First-principles data

Within transition-state theory on r2SCAN+rVV10, MoO2Cl2 adsorbed on a full inhibitor layer of butanal (bound by butanal → C4H7O* + ½ H2; 5.6 per nm²), less one molecule per cell, on clean (100)-oriented TiN surface (A = 1.78 nm², P = 10 Pa) (remark: not checked against measurements; with estimated vibrations) is found to have a log10(θ) at adsorption-desorption equilibrium for the intact molecule, 400 °C, reactions ignored of -0.1.
Tricarbonyl(trimethylenemethane)ruthenium adsorbed on a full inhibitor layer of butanethiol (bound by BuSH → C4H9* + S* + ½ H2; 2.7 per nm²), less one molecule per cell, on W(110) (clean surface) (A = 1.48 nm², P = 10 Pa) was studied in transition-state theory on r2SCAN+rVV10 (remark: not checked against measurements; the inhibitors move aside, over an unknown barrier; with estimated vibrations), where its log10(θ) at adsorption-desorption equilibrium for the intact molecule, 250 °C, reactions ignored equals 0.0.
Bis(ethylcyclopentadienyl)ruthenium adsorbed on a full inhibitor layer of aniline (bound by aniline + OH* → C6H6N* + H2O; 3.9 per nm²), less one molecule per cell, on OH-terminated amorphous Ta2O5 (4.7 OH nm⁻²) (A = 1.27 nm², P = 10 Pa) was studied in transition-state theory on rev-vdW-DF2//r2SCAN+rVV10 (remark: not checked against measurements; crowded by its periodic images; one patch of a glass that a learned potential made; the slab has a lower form; with estimated vibrations), where its log10(θ) at adsorption-desorption equilibrium for the intact molecule, 250 °C, reactions ignored equals -8.9.
Within transition-state theory on rev-vdW-DF2//r2SCAN+rVV10, MoCl5 adsorbed on a full inhibitor layer of pivalic acid (bound by tBuCOOH + NH2* → C5H9O2* + NH3; 3.4 per nm²), less one molecule per cell, on amorphous Si3N4 with 4.3 NH2 and 4.3 NH per 100 Å² of surface (A = 1.16 nm², P = 10 Pa) (remark: not checked against measurements; one patch of a glass that a learned potential made; the slab has a lower form; with estimated vibrations) is found to have a log10(θ) at adsorption-desorption equilibrium for the intact molecule, 400 °C, reactions ignored of -8.1.
RuO4 adsorbed on a full inhibitor layer of butylphosphonic acid (bound by BuPO3H2 + OH* → PC4H10O3* + H2O; 3.4 per nm²) on OH-terminated amorphous SiO2 (4.1 OH nm⁻²) (A = 1.45 nm², P = 10 Pa) was studied in transition-state theory on rev-vdW-DF2//r2SCAN+rVV10 (remark: not checked against measurements; one patch of a glass that a learned potential made; the slab has a lower form; with estimated vibrations), where its log10(θ) at adsorption-desorption equilibrium for the intact molecule, 250 °C, reactions ignored equals -8.1.
Within transition-state theory on HSE06-D3(BJ)//r2SCAN+rVV10, tetrakis(dimethylamido)molybdenum adsorbed on Si(100)-(2×1) with H-Si-Si-H surface dimers (one H per dimer atom) (A = 1.18 nm², P = 10 Pa) (remark: not checked against measurements; an electron probably moves on adsorption) is found to have a log10(θ) at adsorption-desorption equilibrium for the intact molecule, 250 °C, reactions ignored of -7.1.
Within transition-state theory on optB88-vdW//r2SCAN+rVV10, MoO2Cl2 adsorbed on a full inhibitor layer of aniline (bound by aniline + OH* → C6H6N* + H2O; 2.7 per nm²), less one molecule per cell, on amorphous TiO2 with 4.1 OH per nm² (1.46 nm² cell, gas at 10 Pa) (remark: not checked against measurements; one patch of a glass that a learned potential made; with estimated vibrations) is found to have a log10(θ) at adsorption-desorption equilibrium for the intact molecule, 400 °C, reactions ignored of -3.0.
Within transition-state theory on r2SCAN+rVV10, HfCl4 adsorbed on a full inhibitor layer of acetylacetone (enol) (bound by Hacac + OH* → C5H7O2* + H2O; 3.6 per nm²) on OH-terminated amorphous Al2O3 (7.2 OH nm⁻²) (A = 1.11 nm², P = 10 Pa) (remark: not checked against measurements; one patch of a glass that a learned potential made; the slab has a lower form; with estimated vibrations) is found to have a log10(θ) at adsorption-desorption equilibrium for the intact molecule, 250 °C, reactions ignored of 0.0.
Within transition-state theory on r2SCAN+rVV10, RuO4 adsorbed on a full inhibitor layer of aniline (bound by aniline → C6H6N* + ½ H2; 5.4 per nm²) on bare Cu(111) (1.48 nm² cell, gas at 10 Pa) (remark: not checked against measurements; with estimated vibrations) is found to have a log10(θ) at adsorption-desorption equilibrium for the intact molecule, 250 °C, reactions ignored of -6.1.
Within transition-state theory on HSE06-D3(BJ)//r2SCAN+rVV10, dimethylbis(methylcyclopentadienyl)hafnium adsorbed on OH-terminated amorphous HfO2 (6.7 OH nm⁻²) (A = 1.19 nm², P = 10 Pa) (remark: not checked against measurements; crowded by its periodic images; one patch of a glass that a learned potential made) is found to have a log10(θ) at adsorption-desorption equilibrium for the intact molecule, 250 °C, reactions ignored of 0.0.
(cyclopentadienyl)tris(dimethylamido)hafnium adsorbed on a full inhibitor layer of ethanethiol (bound by EtSH → C2H5S* + ½ H2; 6.3 per nm²), less one molecule per cell, on Ru(0001) (clean surface) (A = 1.57 nm², P = 10 Pa) was studied in transition-state theory on rev-vdW-DF2//r2SCAN+rVV10 (remark: not checked against measurements; with estimated vibrations), where its log10(θ) at adsorption-desorption equilibrium for the intact molecule, 250 °C, reactions ignored equals -10.4.
Bis(ethylcyclopentadienyl)ruthenium adsorbed on a full inhibitor layer of ethanol (bound by EtOH + OH* → C2H5O* + H2O; 4.5 per nm²), less one molecule per cell, on hydroxylated m-ZrO2(-111), bridging OH coverage 4.5 nm⁻² (A = 1.33 nm², P = 10 Pa) was studied in transition-state theory on r2SCAN+rVV10 (remark: not checked against measurements; with estimated vibrations), where its log10(θ) at adsorption-desorption equilibrium for the intact molecule, 250 °C, reactions ignored equals -6.5.